Simulation summary

monoclinic C₁₄H₂₀N₂O₄ [C2/c] was studied in r2SCAN+rVV10, where its CBM effective mass equals 7.10 m_e.
Within r2SCAN+rVV10, monoclinic Y₂NBr₂Cl [C2/m] is found to have a CBM effective mass of 1.30 m_e.
trigonal RbScSnI₆ [P312] was studied in r2SCAN+rVV10, where its CBM effective mass equals 18.00 m_e.
Within r2SCAN+rVV10, monoclinic C₁₂H₁₀Br₂N₂ [P2₁/c] is found to have a CBM effective mass of 1.30 m_e.
Within r2SCAN+U, monoclinic Mo₂O₂(PO₄)(P₂O₇) [P2₁/c] is found to have a CBM effective mass of 6.80 m_e.
Within r²SCAN, trigonal YCrPoO₆ [P3̄1c] is found to have a CBM effective mass of 7.00 m_e.
Within r2SCAN+rVV10, monoclinic Cs₂Ac₂NpS₆ [C2/m] is found to have a CBM effective mass of 8.60 m_e.
tetragonal RaTe₃ [P4̄2₁m] was studied in r2SCAN+rVV10, where its CBM effective mass equals 0.69 m_e.
YB3O6 [Pca21] was studied in r²SCAN, where its CBM effective mass equals 4.70 m_e.
orthorhombic BaGaON [Pca2₁] was studied in r²SCAN, where its CBM effective mass equals 1.60 m_e.
Within r2SCAN+rVV10, cubic NaAt [Fm3̄m] is found to have a CBM effective mass of 0.21 m_e.
trigonal Ca₂GeBr₆ [P3̄1m] was studied in r2SCAN+rVV10, where its CBM effective mass equals 1.50 m_e.
tetragonal Rb₂AgBiCl₆ [I4/m] was studied in r2SCAN+rVV10, where its CBM effective mass equals 0.55 m_e.
Within r²SCAN, monoclinic NbV₂Se₄ [C2/m] is found to have a CBM effective mass of 1.70 m_e.
Within r2SCAN+rVV10, monoclinic CaYAgSe₃ [P2₁/m] is found to have a CBM effective mass of 0.43 m_e.
monoclinic C₁₄H₁₂BrF₃O₂ [P2₁] was studied in r2SCAN+rVV10, where its CBM effective mass equals 7.10 m_e.
rhombohedral CuTaF₆ [R3̄] was studied in r²SCAN, where its CBM effective mass equals 6.50 m_e.
BiHgTeI [P3m1] was studied in r2SCAN+rVV10, where its CBM effective mass equals 0.28 m_e.
monoclinic Cs₂RbKV₂O₇ [C2/m] was studied in r²SCAN, where its CBM effective mass equals 5.00 m_e.
monoclinic Sc₄Np₄O₁₁ [Pm] was studied in r²SCAN, where its CBM effective mass equals 1.60 m_e.
K2VCl6 [Immm] was studied in r2SCAN+U+rVV10, where its CBM effective mass equals 2.20 m_e.
rhombohedral ScWN₃ [R3c] was studied in r²SCAN, where its CBM effective mass equals 0.67 m_e.
Within r²SCAN, CuHgSBr [Pbam] is found to have a CBM effective mass of 0.26 m_e.
Within r2SCAN+U+rVV10, rhombohedral Li₂TlMnBr₆ [R3̄] is found to have a CBM effective mass of 1.40 m_e.
monoclinic Ba₆Ge₂O [P2₁/c] was studied in r²SCAN, where its CBM effective mass equals 0.73 m_e.
rhombohedral EuSiF₆ [R3̄m] was studied in r²SCAN, where its CBM effective mass equals 0.50 m_e.
Within r²SCAN, trigonal Tl₃Mg₂CdF₉ [P3̄m1] is found to have a CBM effective mass of 0.56 m_e.
K3HF2 [Immm] was studied in r²SCAN, where its CBM effective mass equals 1.10 m_e.
Within r²SCAN, Pa3UN7 [Cmcm] is found to have a CBM effective mass of 12.00 m_e.
tetragonal PuOBr [P4/nmm] was studied in r²SCAN, where its CBM effective mass equals 6.60 m_e.
Cu2NiTi3(PO4)6 [P1] was studied in r2SCAN+U, where its CBM effective mass equals 10.00 m_e.
tetragonal Mg₂ZnMoN₄ [I4̄2m] was studied in r²SCAN, where its CBM effective mass equals 0.56 m_e.